DFT results

Formula  Method  Result
HoHg(111) (Pm-3m)/SiC(100) (F-43m), coincidence cell 4  r2SCAN+rVV10  shortest distance across 2.22 Å
Li2Te(110) (Fm-3m)/BAs(110) (F-43m)  r2SCAN+rVV10  work of separation 0.775 J/m²; shortest distance across 2.42 Å; interface dipole -1.53 eV